## K2NbO3(OH) (P21, No. 4)
r2SCAN meta-GGA results
maximum thickness-mode coupling k_t² for longitudinal bulk acoustic waves: 0.1 %
maximum longitudinal piezoelectric constant e33: 0.38 C/m2
maximum effective transverse piezoelectric coefficient e31,f: 0.24 C/m2
maximum energy harvesting figure of merit e31,f²/ε: 0.2 GPa
largest squared coupling factor of the thickness-shear mode: 0.4 %

## lanthanum copper tin sulfide (La3CuSnS7) (P63, No. 173)
r2SCAN meta-GGA results
maximum thickness-mode coupling k_t² for longitudinal bulk acoustic waves: 18.1 %
d33,max: 66.0 pC/N
maximum longitudinal piezoelectric constant e33: 1.49 C/m2
maximum effective transverse piezoelectric coefficient e31,f: 1.66 C/m2
largest g33 over all crystal orientations: 229.1 mV m/N
maximum energy harvesting figure of merit e31,f²/ε: 12.8 GPa

## Na2MgSiS4 (C2, No. 5)
r2SCAN meta-GGA results
maximum thickness-mode coupling k_t² for longitudinal bulk acoustic waves: 10.8 %
maximum longitudinal piezoelectric constant e33: 0.69 C/m2
maximum effective transverse piezoelectric coefficient e31,f: 2.03 C/m2
maximum energy harvesting figure of merit e31,f²/ε: 27.8 GPa
largest squared coupling factor of the thickness-shear mode: 60.1 %

## Rb2W4O13 (P2)
r2SCAN meta-GGA results
maximum thickness-mode coupling k_t² for longitudinal bulk acoustic waves: 48.8 %
d33,max: 36.4 pC/N
maximum longitudinal piezoelectric constant e33: 4.92 C/m2
maximum effective transverse piezoelectric coefficient e31,f: 1.76 C/m2
largest g33 over all crystal orientations: 109.1 mV m/N
maximum energy harvesting figure of merit e31,f²/ε: 14.7 GPa

## Na2Sb(AsF6)F6 (P312, No. 149)
r2SCAN meta-GGA results
maximum thickness-mode coupling k_t² for longitudinal bulk acoustic waves: 0.2 %
d33,max: 8.6 pC/N
maximum longitudinal piezoelectric constant e33: 0.05 C/m2
maximum effective transverse piezoelectric coefficient e31,f: 0.21 C/m2
largest g33 over all crystal orientations: 241.0 mV m/N
maximum energy harvesting figure of merit e31,f²/ε: 1.3 GPa

## CaBiO2Br (I4mm)
r2SCAN meta-GGA results
maximum thickness-mode coupling k_t² for longitudinal bulk acoustic waves: 4.1 %
d33,max: 10.5 pC/N
maximum longitudinal piezoelectric constant e33: 0.40 C/m2
largest g33 over all crystal orientations: 127.3 mV m/N
hydrostatic piezoelectric charge coefficient: 5.6 pC/N
maximum shear-mode piezoelectric charge coefficient: 9.9 pC/N

## CsPbF3 (R3c)
r2SCAN meta-GGA results
maximum thickness-mode coupling k_t² for longitudinal bulk acoustic waves: 12.4 %
maximum longitudinal piezoelectric constant e33: 0.90 C/m2
maximum effective transverse piezoelectric coefficient e31,f: 1.08 C/m2
maximum energy harvesting figure of merit e31,f²/ε: 8.0 GPa
hydrostatic piezoelectric charge coefficient: 8.7 pC/N
minimum principal converse piezoelectric coefficient d with the field along the polar axis: -9.5 pC/N

## ordered Hf0.5Ti0.5O2 (Cmm2, No. 35)
r2SCAN meta-GGA results
maximum thickness-mode coupling k_t² for longitudinal bulk acoustic waves: 11.2 %
d33,max: 12.4 pC/N
maximum longitudinal piezoelectric constant e33: 3.27 C/m2
maximum effective transverse piezoelectric coefficient e31,f: 2.75 C/m2
largest g33 over all crystal orientations: 39.2 mV m/N
maximum energy harvesting figure of merit e31,f²/ε: 27.4 GPa

## rhombohedral KIO3 (R3m)
r2SCAN meta-GGA results
maximum thickness-mode coupling k_t² for longitudinal bulk acoustic waves: 52.9 %
d33,max: 63.4 pC/N
maximum longitudinal piezoelectric constant e33: 1.51 C/m2
largest g33 over all crystal orientations: 419.0 mV m/N
hydrostatic piezoelectric charge coefficient: 47.8 pC/N
maximum shear-mode piezoelectric charge coefficient: 59.7 pC/N